DFT results

harmonic transition-state theory on RPBE//rev-vdW-DF2 run on reaction AlH(acac)* → Al(acac)* + H* on Al-terminated Ni2Al3(10-11), acac: acetylacetonate (remark: an earlier saddle may be higher) finished: log10 of the forward rate coefficient in s⁻¹ at 200 °C = 6.7, log10 of the forward rate coefficient in s⁻¹ at 300 °C = 7.9, log10 of the forward rate coefficient in s⁻¹ at 400 °C = 8.8, log10(k_rev/s⁻¹) at 300 °C, per site at unit coverages = 10.2
r2SCAN on HSE06 geometries run on alpha-GaN, Zn at the Ga position next to As at the N position, charge 0, spin 1/2, about Cs symmetry, nucleus: Ga with 3 N at 1.92 to 1.94 Å and 1 As at 2.28 Å, 2.28 Å from the atom with the most spin, mean of 2 alike finished: e²qQ/h for ⁶⁹Ga = 10.5 MHz, N↑ − N↓ in the atom's Voronoi cell = 0.011 electrons
r2SCAN ΔSCF on r2SCAN+rVV10 geometries run on unpassivated germanium (100) in the p(2×2) tilted-dimer structure, C atom (in C2H6In; bonded to 3 H and In; one of 2 alike) of the adsorbed product of the step InMe3 → InMe2* + Me*, adsorption density 0.78 nm⁻² (remark: its lab check passed, but had no case like this; the product may have lower forms) finished: C 1s core-level binding energy (CLBE, from the surface's pre-adsorption vacuum level, aligned to one measured peak) = 287.90 eV
LC-ωPBE-D3(BJ)/SMD//B3LYP-D4 run on Zn-O bond-breaking step in the etching of In, Ga, Zn or Sn oxide (e.g. IGZO or ITO, modeled by the Zn(OH)(H2O)2-OZn(OH)(H2O)2 cluster) by aqueous H2PO4⁻, plus 3 explicit H2O, etchant conc. 1 M, route beginning with attachment of the incoming group to the metal (remark: this method missed its lab check; includes the metal's uptake of water; the metal may hold too few waters; forms with a further bridge, which can be much lower, were left out) finished: first transition-state free energy referenced to the reactants at infinite separation (zinc–oxygen bond formation, 25 °C) = -16.9 kJ/mol, free energy of intermediate 2, with the bond unbroken and a new non-aqua ligand on the metal centre, relative to the isolated reactants at 25 °C = -25.3 kJ/mol, Gibbs free energy of TS3 (Zn-O bond cleavage) relative to the separated reactants at 25 °C = -21.4 kJ/mol